Calculated properties

Calculations on neutral boron at an interstitial site in Au1 Nb7 in No. 123 (32 atoms/cell) with r2SCAN+rVV10 yield a density of states within about 0.4 eV of the Fermi level of 0.812 states/eV per atom.

With DFT (PBEsol), we obtain for Co1 Fe2 Ni2 Pd1 in No. 12 a lattice constant a of 8.268 Å, a lattice constant b of 2.556 Å, a lattice constant c of 7.171 Å, a density of 9.490 g/cm³, a mean distance to the nearest neighbour of 2.483 Å and a β of the conventional cell of 114.4 °.

Calculations on a N6 Sc1 Zr5(010) slab in No. 12 (4.8 Å thick film) with DFT (PBEsol) yield a computed band gap of 0.00 eV.

Calculations on the (010) surface of FeCo3Pd3 in Imm2 (7.1 Å film) with DFT (r2SCAN) yield a work function of 4.46 eV.